At the PBE level, a neutral Ga vacancy in GaAl2NAs2 (Imm2) (30-atom cell) shows an electronic DOS in a window of about ±0.4 eV centered on the Fermi energy of 0.136 states/eV per atom.
At the LDA level, Ge substituting for Si (next to 4 Al, 2 In and 3 Mg) in MgInAl2Si2 (Pmn21) (1 in 8) shows an energy of substitution of -0.17 eV.